DFT results

* surface step MoO₂I₂* + Si* → MoO₂I* + SiI* on the (110) face of molybdenum: harmonic transition-state theory on r2SCAN+rVV10//rev-vdW-DF2 (remark: the same calculation in rev-vdW-DF2 missed its lab check on barriers; a bond is so stretched that an adsorbate may be little more than its pieces) log10 of the reverse rate coefficient in s⁻¹ per surface site at 300 °C, for unit coverages of the reacting species 8.7
* SiBr₂I* → SiBr₂* + I* on C49 TiSi₂(021) (Si-terminated, a < c < b setting): harmonic transition-state theory on optB88-vdW//rev-vdW-DF2 (remark: the same calculation in rev-vdW-DF2 missed its lab check on barriers; a lower path, on which other bonds change too, may exist; the barrier may be far too high, as the path may not begin at the reactant's lowest pose) log10 of the reverse rate coefficient in s⁻¹ per surface site at 300 °C, for unit coverages of the reacting species 3.8
* the reaction Ru(PF3)5* → Ru(PF3)4* + PF3* on Ru(0001) precovered with 7.5 O per nm², 1.59 nm² cell: harmonic transition-state theory on r2SCAN+rVV10//rev-vdW-DF2 (remark: the same calculation in rev-vdW-DF2 missed its lab check on clean surfaces' barriers; an adsorbed state may be short-lived) log10 of the reverse rate coefficient in s⁻¹ per surface site at 300 °C, for unit coverages of the reacting species -9.9
* MoO₂Cl₂(a) + H(a) → MoO₂Cl(a) + HCl(a) on tetragonal MoSi₂(112) (Si-terminated): harmonic transition-state theory on optB88-vdW//rev-vdW-DF2 (remark: the same calculation in rev-vdW-DF2 missed its lab check on barriers; the surface itself rearranges; a lower path, on which other bonds change too, may exist; only an estimate, as no saddle converged) log10 of the reverse rate coefficient in s⁻¹ per surface site at 300 °C, for unit coverages of the reacting species -1.1
* elementary step Mo(NH)Cl₃* → MoCl₃* + NH* on the Mo/N termination of β-Mo₂N(001): harmonic transition-state theory on r2SCAN+rVV10//rev-vdW-DF2 (remark: the same calculation in rev-vdW-DF2 missed its lab check on barriers; a much lower path may exist) log10 of the reverse rate coefficient in s⁻¹ per surface site at 300 °C, for unit coverages of the reacting species 4.4
* reaction RhCp(CO)2* + O* → RhCp(CO)* + CO2* on Rh(211): harmonic transition-state theory on RPBE//rev-vdW-DF2 (remark: the saddle is only one stage's, and another may be higher; the barrier may be far too high, as the path may not begin at the reactant's lowest pose; DFT didn't follow the whole path) log10 of the reverse rate coefficient in s⁻¹ per surface site at 300 °C, for unit coverages of the reacting species 2.5